| Formula | Case | Functional | Oxygen-17 hyperfine interaction tensor eigenvalue closest to zero [MHz] | Oxygen-17 hyperfine interaction tensor eigenvalue with the middle absolute value [MHz] | ¹⁷O principal hyperfine coupling constant (largest in magnitude) [MHz] | Core correction A$_{1c}$ to the ¹⁷O Fermi-contact hyperfine coupling [MHz] |
|---|---|---|---|---|---|---|
| baddeleyite (zirconia) | Ti atom occupying a Zr lattice site, charge -2, spin 1, about C1 symmetry, nucleus: O with 2 Zr at 1.98 to 2.06 Å and 1 Ti at 2.15 Å, 2.15 Å from the atom with the most spin | HSE06 hybrid DFT | 2.87 | 3.32 | 4.03 | -0.17 |